According to r²SCAN+rVV10, a top Hf atom (originally bonded to 6 F) carrying 4 NMe2 (the surface has 4 F fewer) on HfF4 in amorphous form (simulation cell with a 1.39 nm² cross-section parallel to the surface) (remark: a state may be metastable; one site of one small amorphous model) has a Bader charge of the Hf atom of 2.56 e, a total Bader charge of the ligands of -2.14 e, an outward displacement of the Hf atom of 2.93 Å, a length of the Hf atom's shortest bond to the surface of 2.27 Å and a number of the Hf atom's remaining bonds to the surface of 1. At the r²SCAN+rVV10 level, a top Hf atom (originally bonded to 6 F) carrying 1 py (py = pyridine) on HfOF2 in amorphous form (simulation cell with a 1.39 nm² cross-section parallel to the surface) (remark: a state may be metastable; one site of one small amorphous model) shows a Bader charge of the Hf atom of 2.88 e, a total Bader charge of the ligands of 0.15 e, an outward displacement of the Hf atom of 0.20 Å, a length of the Hf atom's shortest bond to the surface of 2.07 Å and a number of the Hf atom's remaining bonds to the surface of 5.